Simulation summary

clean (110) facet of W, reaction Hf(NMe2)4 → C8H23HfN4* + H* (by C-H scission; Hf(NMe2)4 = tetrakis(dimethylamido)hafnium) at a full inhibitor layer of aniline (bound by aniline → C6H6N* + ½ H2; 2.7 per nm²), 1.48 nm² cell | r²SCAN+rVV10 (remark: an unconfirmed saddle; the inhibitors move aside, over an unknown barrier) | Bader charge of the reacting W atom at the transition state 0.19 e | Bader charge of the reacting C atom at the transition state 0.32 e | Bader charge of the reacting H atom at the transition state -0.26 e